Simulation summary

According to CHGNet 0.3.0 (machine-learned potential), the V$_2$ZnAl (110) surface in P4/mmm, tetragonal (5.5-Å-thick slab) has a surface energy of 1.26 J/m².